Calculated properties

When FeI3 (P63/mcm, no. 193) is calculated with r2SCAN meta-GGA, the DOS near EF (about ±0.2 eV) is 0.565 states/eV per atom, the spin polarization near the Fermi level is 23.81 % and the highest spin magnetic moment among all atomic sites is 3.569 μB. We ran DFT (PBEsol) on ordered TiTa0.5Nb0.5Co4 (R3m, no. 160) (at 5 GPa) and found that its volume change is -1.903 %.